formula & symmetry & system & theory & result \\
\hline
CaAu2In & Fm-3m & on the lattice of YAu2In & DFT (PBE) & density of states within about 0.2 eV of the Fermi level 0.375 states/eV per atom; mean Fermi velocity 9.644 10⁵ m/s; Drude plasma energy (mean over directions) 6.634 eV; resistivity times mean free path, ρλ (mean over directions) 11.23 10⁻¹⁶ Ω m² \\
Ca3VO4 & Pm-3m & - & DFT (PBE) & theoretical band gap 1.57 eV \\